formula; space group; method; result
AlSi3Sr2; P-6m2; PBEsol; "shear modulus (Hill average) 35.23 GPa; Young's modulus (Hill average) 86.93 GPa; elastic constant C11 112.5 GPa; elastic constant C12 56.33 GPa; elastic constant C13 23.95 GPa; elastic constant C33 76.74 GPa"
CrMo3Ti2V6; Immm; PET-OMat-S (machine-learned potential); "shear modulus (Hill average) 22.60 GPa; Young's modulus (Hill average) 65.03 GPa; highest zone-centre vibration of the computed cell 282.0 cm⁻¹; energy of mixing from V2MoCr and V2MoTi in the Fm-3m structure 1.953 meV/atom; Poisson's ratio (Hill average) 0.438; longitudinal speed of sound in a polycrystal 5.369 km/s"
K5NaO2Po; P4/mmm; PET-MAD-S 1.6 (machine-learned potential); "shear modulus (Hill average) 9.46 GPa; Young's modulus (Hill average) 24.56 GPa; elastic constant C11 38.96 GPa; elastic constant C12 8.90 GPa; elastic constant C13 13.21 GPa; elastic constant C33 33.91 GPa"
Al2SnS; I-42d; PET-MAD-S 1.6 (machine-learned potential); "shear modulus (Hill average) 24.63 GPa; Young's modulus (Hill average) 63.24 GPa; elastic constant C11 64.16 GPa; elastic constant C12 37.29 GPa; elastic constant C13 39.32 GPa; elastic constant C33 82.02 GPa"
ordered LiIn0.5Al0.5Se2; I-4; PET-OMAD-S+D3(BJ) (machine-learned potential); "shear modulus (Hill average) 14.41 GPa; Young's modulus (Hill average) 38.57 GPa; elastic constant C11 51.26 GPa; elastic constant C12 30.32 GPa; elastic constant C13 35.71 GPa; elastic constant C33 53.77 GPa"
AgScY2; P4/mmm; PET-MAD-S 1.6 (machine-learned potential); "shear modulus (Hill average) 23.22 GPa; Young's modulus (Hill average) 60.62 GPa; elastic constant C11 82.92 GPa; elastic constant C12 28.07 GPa; elastic constant C13 43.79 GPa; elastic constant C33 69.77 GPa"
HfMoN; P4/nmm; PET-MAD-S 1.6 (machine-learned potential); "shear modulus (Hill average) 154.9 GPa; Young's modulus (Hill average) 381.1 GPa; elastic constant C11 432.2 GPa; elastic constant C12 155.2 GPa; elastic constant C13 134.0 GPa; elastic constant C33 411.2 GPa"
TaTiW2; Fm-3m; PET-OMAD-S (machine-learned potential); "shear modulus (Hill average) 41.95 GPa; Young's modulus (Hill average) 117.8 GPa; elastic constant C11 261.2 GPa; elastic constant C12 178.2 GPa; elastic constant C44 42.23 GPa; Poisson's ratio (Hill average) 0.405"
ordered HgS0.25Se0.25Te0.5; P3m1; Stillinger-Weber (force field); "shear modulus (Hill average) 16.26 GPa; Young's modulus (Hill average) 43.89 GPa; elastic constant C11 70.07 GPa; elastic constant C12 38.86 GPa; elastic constant C13 35.86 GPa; elastic constant C33 77.36 GPa"
Ba2BrCIN2; Cm; MACE-MPA-0+D3(BJ) (machine-learned potential); "shear modulus (Hill average) 9.12 GPa; Young's modulus (Hill average) 25.30 GPa; Poisson's ratio (Hill average) 0.387; longitudinal speed of sound in a polycrystal 3.366 km/s; transverse speed of sound in a polycrystal 1.445 km/s; elastic Debye temperature 159.5 K"
C4VZr3; Cmmm; PET-OMAD-S (machine-learned potential); "shear modulus (Hill average) 164.7 GPa; Young's modulus (Hill average) 400.1 GPa; Poisson's ratio (Hill average) 0.215; longitudinal speed of sound in a polycrystal 8.266 km/s; transverse speed of sound in a polycrystal 4.983 km/s; elastic Debye temperature 723.4 K"
Ag2B2SSe3; C2; PBEsol; "shear modulus (Hill average) 24.01 GPa; Young's modulus (Hill average) 65.84 GPa; Poisson's ratio (Hill average) 0.371; longitudinal speed of sound in a polycrystal 4.447 km/s; transverse speed of sound in a polycrystal 2.013 km/s; elastic Debye temperature 259.1 K"